r2SCAN gives TiTaHfCo₆Si₆ (space group Fmm2) (at 5 GPa) a lattice parameter a of 5.106 angstrom, a lattice parameter b of 9.517 angstrom, a c-axis lattice parameter of 15.31 angstrom, a volumetric mass density of 8.296 g cm⁻³, an average distance from each atom to its closest neighbor of 2.306 angstrom and a minimum first-shell distance around Co of 2.176 angstrom.

r2SCAN gives Pd₃Sc₂Y (space group P4/mmm) (-1.6% biaxial strain in the (001) plane) a lattice parameter a of 3.290 angstrom, a c-axis lattice parameter of 10.37 angstrom, a volumetric mass density of 7.368 g cm⁻³, an average distance from each atom to its closest neighbor of 2.850 angstrom, a minimum first-shell distance around Pd of 2.799 angstrom and a d_max from Pd to its first coordination shell of 3.290 angstrom.